compound & symmetry & case & lab value & method & remark & result \\
\hline
Mo2Si3Ti & Amm2 & - & - & PBEsol & - & bulk modulus B_0 199 GPa \\
KN3 (potassium azide) & R-3m & shear strain of +4.5% between the [1-100] and [11-20] directions & unstrained KN3 (I4/mcm): electronic permittivity 2.3 & r²SCAN+D3(BJ)-ATM & - & lowest zone-center optical phonon frequency (negative if imaginary) 124.2 1/cm; average high-frequency dielectric constant 2.165; directionally averaged long-wavelength refractive index 1.472 \\
AlSr & I4/mmm & - & - & LDA+SOC & - & near-Fermi-level density of states (DOS, window half-width ≈ 0.2 eV) 0.710 states/eV per atom \\
AsBa4BiO & I4mm & - & - & HSE06 & - & maximum zone-centre vibrational frequency of the computational cell 272.3 1/cm \\
GeNbPt & P63mc & in the ZrPtGe lattice & - & r²SCAN+rVV10 & - & near-Fermi-level density of states (DOS, window half-width ≈ 0.2 eV) 1.056 states/eV per atom \\
BrCs2F5KMo & I4mm & (001)-plane biaxial strain: -1.5% & - & r2SCAN & - & maximum site-projected spin moment 1.960 μB; energy difference ΔE with respect to the unstrained lattice 1.651 meV per atom; direction-averaged in-plane stress σ_ip (positive for tension) -0.724 GPa \\
Mn3CdTe4 & P-43m & - & - & PBEsol & not the ground state & formation energy referenced to the F-43m phases of CdTe and MnTe -13.60 meV per atom; Voigt-Reuss-Hill Poisson ratio ν_VRH 0.378; longitudinal wave velocity of the polycrystalline aggregate 3.296 km s⁻¹; transverse sound velocity v_t of the polycrystalline aggregate 1.461 km s⁻¹; θ_D^el 155.7 K \\
Ga2Pd & Fm-3m & - & - & MACE-MPA-0 (machine-learned potential) & - & G_Hill 13.91 GPa; Young's modulus (Voigt–Reuss–Hill average) 39.33 GPa; elastic stiffness coefficient c11 85.68 GPa; elastic stiffness coefficient c12 71.19 GPa; elastic stiffness coefficient c44 21.48 GPa; Voigt-Reuss-Hill Poisson ratio ν_VRH 0.414 \\
Fe2Pt & Fd-3m & - & - & PET-OMat-S (machine-learned potential) & without LO-TO splitting & highest optical phonon frequency at Γ 359 1/cm \\
HfO6TiW & P1 & - & - & PET-OMat-S (machine-learned potential) & - & bulk modulus B_0 34 GPa \\
Cd5SSe4 & R3m & - & - & r2SCAN & - & formation energy from the elements -0.77 eV/atom \\
CsCdZn3As3 & Pmm2 & - & - & r2SCAN & - & lowest zone-center optical phonon frequency (negative if imaginary) -75.28 1/cm \\